Simulation summary

A (001) film of MnSi2 (about 15 Å thick, with Au for the outermost Si) was studied in PBEsol+SOC, where its magnetic moment per atom equals 0.38 μ_B/atom.
S_Te^{0} in MoS3TeV [P-6m2, No. 187] (supercell of 36 atoms) was studied in r2SCAN, where its DOS within ~0.4 eV of EF equals 0.310 states/eV per atom, its spin polarization near the Fermi level equals -25.84 %, its net spin magnetic moment per cell equals 5.758 Bohr magnetons and its largest atomic spin magnetic moment equals 1.003 Bohr magnetons.
Within vdW-DF3-opt2, an In4NbRh5(101) slab [P4/mmm, No. 123] (t_film = 11.9 Å) is found to have a work function Φ of 4.27 eV.
Within PBEsol, BaFeIO6 [P312, No. 149] (remark: not the ground state) is found to have a cell volume per atom of 15.0 Å3/atom.
Within SG4, FLaO4Te [C2/m, No. 12] (remark: doubtful) is found to have a hole conductivity effective mass (directional harmonic mean) of 4.344 m₀.
Within SCAN+rVV10, AgCu3Ge4P4S4 [R3m, No. 160] (remark: doubtful: it includes the strain energy of another functional's geometry) is found to have an excess enthalpy over a mechanical mixture of R3m CuGePS and R3m AgGePS of 13.33 meV atom⁻¹.
Within LDA, a Ca5Mg4Y(110) slab [P4/mmm, No. 123] (t_film = 5.5 Å) (remark: doubtful) is found to have a DOS within ~0.2 eV of EF of 1.000 states/eV per atom.
BeNaP [P4/nmm, No. 129] was studied in PET-OMat-S (machine-learned potential), where its C44 equals 33.38 GPa, its Poisson's ratio (Voigt–Reuss–Hill average) equals 0.204, its longitudinal sound speed in the polycrystalline material equals 6.641 km s⁻¹, its transverse elastic wave velocity in the polycrystal equals 4.051 km s⁻¹ and its Debye temperature derived from elastic moduli equals 529.7 K.
Within r2SCAN, P_Te in CuSbTe [P2_13, No. 198] (substitution level 1/8) is found to have a substitution energy of 0.49 eV.
a Cr7V(100) slab [I4/mmm, No. 139] (t_film = 8.0 Å) was studied in HSE06 (remark: doubtful: it includes the strain energy of another functional's geometry), where its γ_surf equals 3.76 J m⁻².
Within LDA, Pb substituting for In in ScIn2Hf4N7 [C2/m] (1 in 4) (remark: doubtful: it includes the strain energy of another functional's geometry) is found to have a substitution energy of 1.64 eV.
Within rVV10, a sheet of WTe2 [P-6m2] (1 layer) is found to have an energy of cleavage of 0.43 J m⁻².
Within HSE06, a CoIr(10-11) slab [P-3m1, No. 164] (t_film = 6.6 Å) is found to have a calculated VBM–CBM gap of 0.00 eV.
Within r2SCAN+rVV10, Y_Zr (14-fold site) in Pt5Zr3 [P4/mmm, No. 123] (substitution level 1/12) is found to have a DOS within ~0.4 eV of EF of 0.441 states/eV per atom.
Within r2SCAN, AsCs2F6Rb [Fm-3m, No. 225] is found to have a calculated VBM–CBM gap of 4.90 eV.
Within HSE06, a Ga2MnPd3(110) slab [P4/mmm, No. 123] (t_film = 8.9 Å) is found to have a magnetic moment per atom of 0.77 μ_B/atom.
Within mBEEF, V_Mg^{0} (11-fold site) in AgMg5Rh [P4/mmm, No. 123] (supercell of 28 atoms) is found to have a DOS within ~0.4 eV of EF of 0.387 states/eV per atom.
a GaPt4Sn(101) slab [P4/mmm, No. 123] (t_film = 10.2 Å) was studied in HSE06, where its DOS within ~0.2 eV of EF equals 0.272 states/eV per atom.
Within r2SCAN, Y_Mo in A15 Mo3Sn (substitution level 1/24) is found to have a DOS within ~0.4 eV of EF of 0.538 states/eV per atom.
Within r2SCAN+SOC, Ge4IrPt3Sr2 [P-4m2, No. 115] is found to have a DOS within ~0.4 eV of EF of 0.420 states/eV per atom.
a D022 niobium trialuminide(100) slab (t_film = 9.6 Å) was studied in PBEsol, where its work function Φ equals 4.44 eV.
a BaGa(11-20) slab [P6_3/mmc, No. 194] (t_film = 16.8 Å) was studied in BEEF-vdW, where its work function Φ equals 2.88 eV.
Within r2SCAN, MgPb2S3 [P-3m1, No. 164] is found to have a hole conductivity effective mass (directional harmonic mean) of 0.255 m₀.
Within PBEsol, Ta6Mo [I4/mmm] is found to have a DOS within ~0.2 eV of EF of 1.214 states/eV per atom.